DFT results

crystal & space group & case & functional & result \\
\hline
Ni2AuCu & I-4m2 & - & N12 & electronic density of states near the Fermi level (within about 0.4 eV) 1.457 states/eV per atom; spin polarisation near the Fermi level -15.47 %; maximum local spin moment 0.174 μB \\
Hf2ZrCo4Si4 & Immm & neutral Si-on-Co antisite, 33-atom cell & DFT (PBEsol) & electronic density of states near the Fermi level (within about 0.4 eV) 0.556 states/eV per atom \\
HfZrN2 & P-6m2 & Na substituting for Hf, 1 in 9 & DFT (PBEsol) & electronic density of states near the Fermi level (within about 0.4 eV) 0.256 states/eV per atom \\
CaRh3Sn2 & P6mm & Sn_Rh^{×} center, supercell of 36 atoms & v2-sregTM & electronic density of states near the Fermi level (within about 0.4 eV) 0.409 states/eV per atom \\
Pd3AgCu2 & P4/mmm & - & HSE06 hybrid DFT & electronic density of states near the Fermi level (within about 0.4 eV) 0.373 states/eV per atom \\
L12 Pt3Ag & Pm-3m & Ir substituting for Ag, 1 in 8 & r2SCAN meta-GGA & electronic density of states near the Fermi level (within about 0.4 eV) 0.917 states/eV per atom \\
LaPtSn & P31m & In_Sn center, 1-in-9 replacement & DFT (PBEsol) & electronic density of states near the Fermi level (within about 0.4 eV) 0.344 states/eV per atom \\
Pd4AuCu3 & P4/mmm & Ni_Cu center (site 2 of 3), 1-in-12 replacement & r2SCAN meta-GGA & electronic density of states near the Fermi level (within about 0.4 eV) 0.761 states/eV per atom; spin polarisation near the Fermi level -12.52 %; net μ_spin per cell 1.779 μB; maximum local spin moment 1.098 μB \\